DFT results

formula & symmetry & functional & result \\
\hline
MgTi2Ir2CuAl2 & P-4m2 & r²SCAN & mean Bader effective charge QB of Mg 1.56 e; mean Bader effective charge QB of Ti 1.38 e; mean Bader effective charge QB of Ir -3.56 e; mean Bader effective charge QB of Cu -0.49 e; mean Bader effective charge QB of Al 1.64 e \\
Y2Ni5Si3 & Ibam & r²SCAN & mean Bader effective charge QB of Y 1.76 e; mean Bader effective charge QB of Ni -0.69 e; mean Bader effective charge QB of Si -0.03 e \\
Y6UO12 & R-3, No. 148 & r²SCAN & mean Bader effective charge QB of Y 2.24 e; mean Bader effective charge QB of U 2.97 e; mean Bader effective charge QB of O -1.37 e \\
C14H10O4Sn & P-1, No. 2 & r2SCAN+rVV10 & mean Bader effective charge QB of Sn 1.43 e; mean Bader effective charge QB of H 0.07 e; mean Bader effective charge QB of C 0.20 e; mean Bader effective charge QB of O -1.23 e \\
Nb4Pd4Pt3 & C2/m, No. 12 & r²SCAN & mean Bader effective charge QB of Nb 1.25 e; mean Bader effective charge QB of Pd -0.51 e; mean Bader effective charge QB of Pt -0.99 e \\
Cr6NiRh5 & Immm, No. 71 & r²SCAN & mean Bader effective charge QB of Cr 0.77 e; mean Bader effective charge QB of Ni -0.44 e; mean Bader effective charge QB of Rh -0.83 e \\
Ba3Ca3Cr2N8 & P212121, No. 19 & r²SCAN & mean Bader effective charge QB of Ba 1.41 e; mean Bader effective charge QB of Ca 1.49 e; mean Bader effective charge QB of Cr 1.74 e; mean Bader effective charge QB of N -1.52 e \\
Yb2PdWO6 & C2/m, No. 12 & r2SCAN+U & mean Bader effective charge QB of Yb 1.93 e; mean Bader effective charge QB of Pd 0.59 e; mean Bader effective charge QB of W 3.15 e; mean Bader effective charge QB of O -1.27 e \\